DFT results

Q: What does DFT-r2SCAN give for an O atom (neighbours Ga at 1.77 Å (which has 4 O), Zn at 1.96 Å (4 O), Zn at 1.99 Å (4 O); 3.01 Å from the defect) at an O vacancy holding one H (charge -1; as H on metal; the missing O was bonded to 2 Ga and 1 Zn; nearest metals Ga at 1.8 Å, Zn at 2.0 Å, Ga at 2.8 Å, Zn at 3.1 Å and Zn at 3.6 Å) in InGaZnO4 in a low-density amorphous state at 5.24 g/cm³ (remark: such values missed their lab check; a learned potential made the glass; it may ionize in a larger cell; metals trap two of the electrons, and in HSE06 such forms are almost never as stable as charge +1)?
A: The ¹⁷O QCC (C_Q) is -4.69 MHz and the asymmetry parameter of the nuclear quadrupole interaction is 0.87.

Task: estimate the HSE06 on r2SCAN geometries result for an O atom (bonded to 2 In and 1 Zn; 3.02 Å from the defect) at an O vacancy holding two H (charge 0; as two H on metals; the missing O was bonded to 3 In; nearest metals In at 1.7 Å, In at 2.3 Å, In at 2.3 Å, In at 3.1 Å and In at 3.6 Å) in a-InGaZnO (In:Ga:Zn = 10:1:1) (remark: such values missed their lab check; a learned potential made the glass).
Answer: ¹⁷O QCC (C_Q) 4.93 MHz

Q: What does LAK on r2SCAN geometries give for an O atom (bonded to 3 In and 1 Ga; to 2 In and 1 Ga without the defect; 3.38 Å from the defect) at an O vacancy (charge 0; the missing O was bonded to 2 In and 1 Ga; nearest metals In at 1.6 Å, In at 1.8 Å, Ga at 2.8 Å, In at 3.2 Å and In at 3.9 Å) in amorphous In-Ga-Zn oxide (In:Ga:Zn = 4:1:1) (remark: such values missed their lab check; a learned potential made the glass; includes a lasting rearrangement of the glass)?
A: The ¹⁷O QCC (C_Q) is -3.54 MHz.

Q: What does LAK on r2SCAN geometries give for an O atom (bonded to 3 Ga; 2.78 Å from the defect) at an O vacancy holding one H (charge +1; as H on metal; the missing O was bonded to 3 Ga; nearest metals Ga at 1.7 Å, Ga at 2.5 Å, Ga at 2.6 Å, Ga at 3.6 Å and Ga at 3.6 Å) in a-Ga2O3 (remark: such values missed their lab check; a learned potential made the glass; includes a lasting rearrangement of the glass; the sign means little, as η is near 1)?
A: The ¹⁷O QCC (C_Q) is -5.26 MHz.

Task: estimate the LAK on r2SCAN geometries result for an O atom (bonded to 2 In and 1 Zn at 1.94 to 2.06 Å) in a-InGaZnO (In:Ga:Zn = 3:1:2) (defect-free, quenched sample 1) (remark: such values missed their lab check; a learned potential made the glass).
Answer: ¹⁷O QCC (C_Q) 4.27 MHz

Task: estimate the DFT-r2SCAN result for an O atom (bonded to 3 In and 1 Ga; 3.06 Å from the defect) at an O vacancy (charge +2; the missing O was bonded to 1 In and 3 Ga; nearest metals In at 2.0 Å, Ga at 2.3 Å, Ga at 2.5 Å, Ga at 2.6 Å and Ga at 2.9 Å) in a-In-Ga-O (cation ratio In:Ga = 1:1) (remark: such values missed their lab check; a learned potential made the glass).
Answer: ¹⁷O QCC (C_Q) 2.83 MHz and asymmetry parameter of the nuclear quadrupole interaction 0.69

Q: What does LAK on r2SCAN geometries give for an O atom (bonded to 2 In and 1 Ga at 1.85 to 2.19 Å) in amorphous In-Ga-Zn oxide (In:Ga:Zn = 2:1:1) (defect-free, quenched sample 7) (remark: such values missed their lab check; a learned potential made the glass)?
A: The ¹⁷O QCC (C_Q) is 4.84 MHz.

Q: What does r2SCAN with semicore states give for an O atom (bonded to 4 In at 2.12 to 2.35 Å) in a-In-Ga-O (cation ratio In:Ga = 3:1) (defect-free, quenched sample 1) (remark: such values missed their lab check; a learned potential made the glass; the sign means little, as η is near 1)?
A: The ¹⁷O QCC (C_Q) is 1.86 MHz.